Calculations on the (10-10) surface of Ta2Fe3Co (P63/mmc) (4.1 Å film) with r2SCAN yield a work function of 4.22 eV.

Calculations on a (010) slab of AgCuO2 (P2_1/c) (8.2 Å thick film) with rev-vdW-DF2 yield a work function of 5.93 eV.

With PBEsol, we obtain for a slab cut parallel to the (110) plane of Al5Co2Ir2Ni (t_film ≈ 8 Å, surface ∥ parent {101}_tet, Pt replacing the outermost Al) a work function of 4.86 eV.

With HSE06, we obtain for a (100) slab of Co3Mn4Rh (I4/mmm) (6.1 Å thick film) a work function of 4.10 eV.

Calculations on a (10-10) slab of HfMnSb2 (P-3m1) (3.4 Å thick film) with HSE12 (remark: doubtful) yield a work function of 4.54 eV.

With r2SCAN+SOC, we obtain for a (001) slab of Ca5Pt2 (C2/c) (11.2 Å thick film) a work function of 2.89 eV.

Calculations on a (010) slab of C2Hf4N3Nb (Cm) (6.8 Å thick film) with HSE06 yield a work function of 2.50 eV.

With HSE06, we obtain for a (001) slab of Mo3Ti4 (C2/m) (10.4 Å thick film) a work function of 3.75 eV.

With EV93, we obtain for a (010) slab of MgPt2Si2 (C2/m) (13.7 Å thick film) a work function of 3.90 eV.

Calculations on a (001) slab of B2GdRu2 (Fddd) (7.3 Å thick film) with PBEsol yield a work function of 3.66 eV.

With r2SCAN, we obtain for a (101) slab of AuIrSr4 (P4/mmm) (8.5 Å thick film) a work function of 2.53 eV.

With TM, we obtain for a (001) slab of N3YZr2 (I4/mmm) (13.9 Å thick film) (remark: doubtful) a work function of 2.33 eV.